Simulation summary

rhombohedral RuLa2CaO6 (R-3) was studied in DFT-r2SCAN, where its maximum site-projected spin moment equals 1.552 Bohr magnetons.
Zn substituting for Al (Zn_Al) in rhombohedral AlInO3 (R3c) (1 out of 8) was studied in DFT (LDA), where its cell spin magnetic moment equals 0.999 Bohr magnetons and its maximum site-projected spin moment equals 0.105 Bohr magnetons.
Within DFT-PBEsol, In2Ga2PAs2Sb (Pmm2) is found to have a mean nearest-neighbour (NN) distance of gallium for a coordination number of 4 of 2.509 angstrom.
Within r2SCAN+D4, B6P5N (P31m) is found to have a ΔHf of -0.4 eV/atom.
A film, in (100) orientation, of NbTa (≈10-Å-thick layer, film plane {100} in the underlying cubic frame) was studied in PBE+rVV10L, where its vacuum work function equals 3.8 eV.
Within DFT-HSE06, a neutral O interstitial in CuCrO2 (C2/m) (32-atom cell) is found to have a calculated energy gap between occupied and unoccupied states of 1.227 eV, a cell spin magnetic moment of 2 Bohr magnetons and a maximum site-projected spin moment of 2.887 Bohr magnetons.
Within DFT-r2SCAN, a (11-20)-oriented hexagonal Pd2ThH2 surface (P6/mmm) (thickness t = 4.6 Å) is found to have a N(E) within ~0.2 eV of EF of 0.443 states/eV per atom.
Within DFT-PBEsol, Ga substituting for Co (Ga_Co) in orthorhombic NiCoGeSi (Pmn21) (Ga doping level: 25%) is found to have a N(E) within ~0.4 eV of EF of 0.356 states/eV per atom.